rev-vdW-DF2 gives the band of the antisymmetric Si-C stretch of CH3 bonded to Si (mixed with the motion of the slab's own bonds; rock of CH3 bonded to Si; 2 modes per cell) at the reacting site before the step O-SiMe3* + ZrCl4 → O-ZrCl3* + SiMe3Cl (earlier: SiMe3(NMe2) binds at O-H and loses NMe2 as HNMe2) on (101)-oriented alpha-cristobalite SiO<sub>2</sub> with 4.9 Q3 Si-OH surface sites per nm² (1.6 nm² supercell) an average length of the bonds undergoing the stretching vibration of 1.870 Å.